Calculated properties

Calculations on perovskite-structured SrTiO3 ((110) film at +1% biaxial strain, space group Cc, pseudocubic axes a ≤ b) with r2SCAN+rVV10 (remark: this method missed its lab check; the cell is polar, so this may be a frozen ferroelectric's response; its symmetry isn't settled; r2SCAN+rVV10 missed a lab check of how strain shifts anatase's soft mode; omits the quantum motion that keeps real SrTiO3 non-polar) yield an ω_soft (E ∥ a) of 40 cm^-1, a soft phonon frequency for polarization along b of 40 cm^-1, an ω_soft (E ∥ c) of 27 cm^-1, a soft-mode fraction of the ionic dielectric constant along a of 0.57, a fractional soft-mode contribution to ε_ion along b of 0.57 and a soft-mode fraction of the ionic dielectric constant along c of 0.21.